| Crystal | Symmetry | Method | Remark | Energy of mixing from Ba2TiSnO6 and Ca2TiSnO6 in the Fm-3m structure [meV/atom] |
|---|---|---|---|---|
| BaCaTiSnO6 | F-43m, cubic | mBEEF | doubtful: the cell and its end members may not have kept one structure | 14.44 |